At the PBE level, ZrTi2GeO8 (P2) (+3% uniaxial strain along [010], other dimensions held) shows an average electron effective mass of 1.14 m₀.
At the LDA level, ordered Ge0.7Si0.3 (R3m) (at 1 GPa) shows an average electron effective mass of 0.26 m₀.
At the LDA level, Sn3SO6 (Cmcm) (on the lattice of Pb3SO6) shows an average electron effective mass of 0.86 m₀.
According to r2SCAN, ScGa2Al3N6 (Cm) has an average electron effective mass of 0.29 m₀.
At the optB88-vdW level, W2Mo2S3Te5 (Pm) (+1.5% uniaxial strain along [100]) shows an average electron effective mass of 0.72 m₀.
At the PBEsol level, Na3AsSe4 (P-42_1c) (+2.25% biaxial strain in the (001) plane) shows an average electron effective mass of 0.46 m₀.
According to RPBE, PbSi4C5 (P3m1) has an average electron effective mass of 0.52 m₀.
According to SCAN, YScAlN3 (C2/m) (at 1.5 GPa) has an average electron effective mass of 0.33 m₀.